Simulation summary

Bi2InSbTe6, sheet, +1% biaxial strain in its plane
functional: PBE
remark: doubtful
E_vac − E_CBM: 4.57 eV

H2ZnO2, sheet, in-plane εxx = εyy = +2%
functional: PBEsol
E_vac − E_CBM: 1.58 eV